Computed values

When SrPdNi4 (space group P-6m2) is calculated with MS-PBEl, the near-Fermi-level density of states (DOS, window half-width ≈ 0.2 eV) is 0.785 states/eV per atom, the spin polarization near E_F is -63.69 % and the maximum spin magnetic moment on a single atom is 0.657 μ_B. We ran HSE on Heusler LiRh2Si and found that its near-Fermi-level density of states (DOS, window half-width ≈ 0.2 eV) is 0.184 states/eV per atom and its Fermi velocity averaged over the Fermi surface is 11.58 10⁵ m/s. We ran GGA-PBEsol on Al6AuBa (space group P4/mmm) and found that its near-Fermi-level density of states (DOS, window half-width ≈ 0.2 eV) is 0.262 states/eV per atom, its Voigt–Reuss–Hill shear modulus is 39.86 GPa, its VRH Young's modulus is 101.2 GPa, its elastic tensor component C11 is 132.4 GPa, its elastic tensor component C12 is 24.58 GPa and its elastic tensor component C13 is 55.55 GPa. When CaCu5 (space group F-43m) is calculated with optB86b-vdW, the near-Fermi-level density of states (DOS, window half-width ≈ 0.2 eV) is 0.500 states/eV per atom. We ran r²SCAN on GeIrRuSi (space group P4mm) and found that its near-Fermi-level density of states (DOS, window half-width ≈ 0.2 eV) is 0.420 states/eV per atom, its Fermi velocity averaged over the Fermi surface is 5.450 10⁵ m/s, its Drude plasma energy ħω_p averaged over directions is 5.922 eV, its in-plane Drude plasma frequency is 6.125 eV, its c-axis Drude plasma frequency is 5.494 eV and its directionally averaged resistivity–mean free path product is 10.34 10⁻¹⁶ Ω m². We ran r²SCAN on MoNTa (space group P4/nmm) and found that its near-Fermi-level density of states (DOS, window half-width ≈ 0.2 eV) is 0.253 states/eV per atom, its Drude plasma energy ħω_p averaged over directions is 5.507 eV, its in-plane Drude plasma frequency is 6.590 eV, its c-axis Drude plasma frequency is 2.031 eV, its directionally averaged resistivity–mean free path product is 13.34 10⁻¹⁶ Ω m² and its resistivity–mean free path product in the basal plane is 9.390 10⁻¹⁶ Ω m². When Ti4AgAl5 (space group P4/mmm) is calculated with AM05, the near-Fermi-level density of states (DOS, window half-width ≈ 0.2 eV) is 0.752 states/eV per atom. When CoMn2Zn (space group P4mm) (under biaxial strain of -1.5% in the (100) plane) is calculated with GGA-PBEsol (remark: doubtful), the near-Fermi-level density of states (DOS, window half-width ≈ 0.2 eV) is 0.951 states/eV per atom, the Fermi velocity averaged over the Fermi surface is 1.425 10⁵ m/s, the spin polarization near E_F is 64.36 %, the maximum spin magnetic moment on a single atom is 2.200 μ_B, the elastic strain energy is 2.901 meV atom⁻¹ and the average in-plane stress (σ_xx + σ_yy)/2 (tensile > 0) is -2.505 GPa. When GeNiPtSi (space group Pmm2) (pressure: 2.5 GPa) is calculated with HSEsol, the near-Fermi-level density of states (DOS, window half-width ≈ 0.2 eV) is 0.165 states/eV per atom and the Fermi velocity averaged over the Fermi surface is 8.091 10⁵ m/s. We ran WC on AgBiMg (space group P4/nmm) and found that its near-Fermi-level density of states (DOS, window half-width ≈ 0.2 eV) is 0.194 states/eV per atom, its elastic tensor component C11 is 89.07 GPa, its elastic tensor component C12 is 24.99 GPa, its elastic tensor component C13 is 48.72 GPa, its elastic tensor component C33 is 86.43 GPa and its elastic tensor component C44 is 7.26 GPa. We ran HISS on As4B2Ga3N (space group R3m) and found that its near-Fermi-level density of states (DOS, window half-width ≈ 0.2 eV) is 0.019 states/eV per atom. We ran optB88-vdW on BiO2PPd2Y2 (space group P4mm) and found that its near-Fermi-level density of states (DOS, window half-width ≈ 0.2 eV) is 0.745 states/eV per atom. We ran r²SCAN on ScZn2GaAl (space group Imm2) and found that its near-Fermi-level density of states (DOS, window half-width ≈ 0.2 eV) is 0.228 states/eV per atom, its Voigt–Reuss–Hill shear modulus is 55.02 GPa, its VRH Young's modulus is 137.3 GPa, its ν_VRH is 0.248, its longitudinal acoustic velocity (polycrystalline average) is 5.535 km s⁻¹ and its aggregate shear-wave velocity V_S is 3.204 km s⁻¹. We ran GGA-PBEsol on Co2NiPt (space group I4/mmm) (under biaxial strain of -3% in the (100) plane) and found that its near-Fermi-level density of states (DOS, window half-width ≈ 0.2 eV) is 1.127 states/eV per atom, its Fermi velocity averaged over the Fermi surface is 2.939 10⁵ m/s, its spin polarization near E_F is -69.21 %, its maximum spin magnetic moment on a single atom is 1.736 μ_B, its elastic strain energy is 22.91 meV atom⁻¹ and its average in-plane stress (σ_xx + σ_yy)/2 (tensile > 0) is -11.00 GPa. When AgNi5 (space group Cmmm) is calculated with LDA, the near-Fermi-level density of states (DOS, window half-width ≈ 0.2 eV) is 1.814 states/eV per atom, the spin polarization near E_F is -77.27 % and the maximum spin magnetic moment on a single atom is 0.549 μ_B. When N4Sc4Ti (space group I4/m) is calculated with HISS, the near-Fermi-level density of states (DOS, window half-width ≈ 0.2 eV) is 0.284 states/eV per atom. We ran HSE03 on CoV2 (space group I4/mcm) and found that its near-Fermi-level density of states (DOS, window half-width ≈ 0.2 eV) is 0.777 states/eV per atom, its Voigt–Reuss–Hill shear modulus is 57.75 GPa, its VRH Young's modulus is 160.1 GPa, its elastic tensor component C11 is 339.8 GPa, its elastic tensor component C12 is 223.4 GPa and its elastic tensor component C13 is 142.3 GPa. When CaAg3B (space group P-6m2) (on the lattice of CaPt3B) is calculated with r²SCAN, the near-Fermi-level density of states (DOS, window half-width ≈ 0.2 eV) is 0.395 states/eV per atom, the Drude plasma energy ħω_p averaged over directions is 6.085 eV, the in-plane Drude plasma frequency is 4.004 eV, the c-axis Drude plasma frequency is 8.888 eV, the directionally averaged resistivity–mean free path product is 11.15 10⁻¹⁶ Ω m² and the resistivity–mean free path product in the basal plane is 22.73 10⁻¹⁶ Ω m². When CuIr3 (space group Cmmm) (-2.4% axial strain in the [100] direction) is calculated with optB88-vdW, the near-Fermi-level density of states (DOS, window half-width ≈ 0.2 eV) is 1.497 states/eV per atom, the Fermi velocity averaged over the Fermi surface is 3.358 10⁵ m/s, the elastic strain energy is 8.300 meV atom⁻¹ and the σ (uniaxial, tension positive) is -8.426 GPa. We ran HSE on BaPdZn2 (space group R3m) and found that its near-Fermi-level density of states (DOS, window half-width ≈ 0.2 eV) is 0.497 states/eV per atom and its Fermi velocity averaged over the Fermi surface is 6.348 10⁵ m/s. We ran GGA-PBEsol on CNSiZr (space group R3m) and found that its near-Fermi-level density of states (DOS, window half-width ≈ 0.2 eV) is 0.277 states/eV per atom, its Fermi velocity averaged over the Fermi surface is 6.078 10⁵ m/s, its Drude plasma energy ħω_p averaged over directions is 5.409 eV, its in-plane Drude plasma frequency is 5.499 eV, its c-axis Drude plasma frequency is 5.224 eV and its directionally averaged resistivity–mean free path product is 11.18 10⁻¹⁶ Ω m². When TiGe (space group Cmcm) is calculated with r²SCAN+SOC, the near-Fermi-level density of states (DOS, window half-width ≈ 0.2 eV) is 0.479 states/eV per atom. We ran PBEsol+SOC on Al2LaSi2 (space group P-3m1) (under biaxial strain of +1% in the (0001) plane) and found that its near-Fermi-level density of states (DOS, window half-width ≈ 0.2 eV) is 0.391 states/eV per atom. When ordered Ba0.5Ca0.5CuSi (space group P-3m1) is calculated with HISS, the near-Fermi-level density of states (DOS, window half-width ≈ 0.2 eV) is 0.557 states/eV per atom. We ran LAK on AuIrMg4Sn2 (space group P-6m2) and found that its near-Fermi-level density of states (DOS, window half-width ≈ 0.2 eV) is 0.213 states/eV per atom. When N4NbV2Zr (space group P4/mmm) is calculated with r²SCAN (remark: not the ground state), the near-Fermi-level density of states (DOS, window half-width ≈ 0.2 eV) is 0.502 states/eV per atom, the spin polarization near E_F is 40.64 % and the maximum spin magnetic moment on a single atom is 1.726 μ_B. We ran r²SCAN on ZnRh3 (space group P-6m2) and found that its near-Fermi-level density of states (DOS, window half-width ≈ 0.2 eV) is 1.144 states/eV per atom, its Fermi velocity averaged over the Fermi surface is 3.400 10⁵ m/s, its Drude plasma energy ħω_p averaged over directions is 5.808 eV, its in-plane Drude plasma frequency is 6.540 eV, its c-axis Drude plasma frequency is 3.955 eV and its directionally averaged resistivity–mean free path product is 6.524 10⁻¹⁶ Ω m². We ran r²SCAN on Rh3V (space group Pm-3m) (-2.4% axial strain in the [001] direction) and found that its near-Fermi-level density of states (DOS, window half-width ≈ 0.2 eV) is 0.555 states/eV per atom, its Fermi velocity averaged over the Fermi surface is 5.118 10⁵ m/s, its elastic strain energy is 7.876 meV atom⁻¹ and its σ (uniaxial, tension positive) is -7.831 GPa. When S3Se3SnTi2 (space group P3m1) is calculated with r²SCAN, the near-Fermi-level density of states (DOS, window half-width ≈ 0.2 eV) is 0.142 states/eV per atom. We ran LDA on Heusler Ru2SnZr (under biaxial strain of -1% in the (001) plane) and found that its near-Fermi-level density of states (DOS, window half-width ≈ 0.2 eV) is 0.114 states/eV per atom. When CoCrNb (space group Imma) (pressure: 3 GPa) is calculated with r²SCAN, the near-Fermi-level density of states (DOS, window half-width ≈ 0.2 eV) is 1.237 states/eV per atom. When Ta5Mo (space group Cmmm) is calculated with WC, the near-Fermi-level density of states (DOS, window half-width ≈ 0.2 eV) is 1.128 states/eV per atom.